ωB97M-V//r2SCAN+rVV10 with a CCSD(T) cluster correction run on SiO₂(101) (α-cristobalite) with a trimethylsilyl (TMS) coverage of 2.4 nm⁻², bound through O, and an OH coverage of 2.4 nm⁻², etch step (*O)Si(CH3)3 + SF4(g) → (*O)SiF(CH3)2 + CH3(SF3)(g) (SF4 replacing CH3), 1.63 nm² supercell (remark: not checked against measurements; a better way to the gas may need less) finished: desorption energy of the gaseous product = 0.61 eV
HSE06-D3(BJ)//r2SCAN+rVV10 with a ωB97M-V cluster correction run on (2×1)-reconstructed Si(100) carrying one H on every dimer atom, etch step (*Si)SiI3 + I(g) → *Si• + SiI4(g) (I• breaking the last Si-Si back bond; once the site has reacted with 2 HI), 1.18 nm² supercell (remark: not checked against measurements; its electronic state is in doubt; other bonds change too) finished: desorption energy of the gaseous product = 0.69 eV